r2SCAN+SOC run on Cu4AlInS6 (Cm, monoclinic) (remark: doubtful: it includes the strain energy of another functional's geometry) finished: mixing enthalpy with respect to Imm2 Cu2AlS3 and Imm2 Cu2InS3 = 4.568 meV per atom